Calculated properties

melt-quenched amorphous InGaZnO₄ (quench rate 270 K/ps), O atom (bonded to 1 In, 1 Ga and 1 Zn; 3.29 Å from the defect) at an O vacancy holding one H (charge -1; as H on metal; the missing O was bonded to 2 In and 2 Zn; nearest metals Zn at 1.9 Å, In at 2.0 Å, In at 2.5 Å, Zn at 2.8 Å and In at 3.5 Å) / HSE06 on r2SCAN geometries (remark: such values missed their lab check; a learned potential made the glass; metals trap two of the electrons, and in HSE06 such forms are almost never as stable as charge +1; includes a lasting rearrangement of the glass) / electric quadrupole coupling constant C_Q of the O-17 nucleus 5.40 MHz